Calculated properties

Sc2AlN3, (100) film, about 11 Å thick ({211} on the underlying cubic axes) | EV93 | WF: 3.30 eV
IrCo, (010) film, about 8 Å thick ({0001} on the underlying hexagonal axes), with Ni for the outermost Co | HSE06 | computed energy gap: 0.00 eV